B3LYP-D3(BJ) saddle energies with OrbMol vibrations in transition-state theory and a hole-coating simulation gives GeHMe(CF)(OMe), 250 °C a log10 of the exposure that coats the hole, in Pa·s of 7.32. B3LYP-D3(BJ) saddle energies with OrbMol vibrations in transition-state theory and a hole-coating simulation gives GeH2Cl(NHMe), 250 °C a log10 of the exposure that coats the hole, in Pa·s of 2.14 and a log10 of the slower surface's coated share of -1.55. B3LYP-D3(BJ) saddle energies with OrbMol vibrations in transition-state theory and a hole-coating simulation predicts that GeHMe2(NEt2), 120 °C has a log10 of the exposure that coats the hole, in Pa·s of 2.31. B3LYP-D3(BJ) saddle energies with OrbMol vibrations in transition-state theory and a hole-coating simulation gives SnEt3(NMe2), 350 °C a log10 of the exposure that coats the hole, in Pa·s of 1.56 and a log10 of the slower surface's coated share of -2.49. B3LYP-D3(BJ) saddle energies with OrbMol vibrations in transition-state theory and a hole-coating simulation gives SiH(NMe2)3, 100 °C a log10 of the exposure that coats the hole, in Pa·s of 6.45 and a log10 of the slower surface's coated share of -9.41. B3LYP-D3(BJ) saddle energies with OrbMol vibrations in transition-state theory and a hole-coating simulation gives GeH2(OMe)2, 200 °C a log10 of the exposure that coats the hole, in Pa·s of 6.64. B3LYP-D3(BJ) saddle energies with OrbMol vibrations in transition-state theory and a hole-coating simulation predicts that SnMe(NMe2)2(N1CCC1), 200 °C has a log10 of the exposure that coats the hole, in Pa·s of 1.53 and a log10 of the slower surface's coated share of -3.67.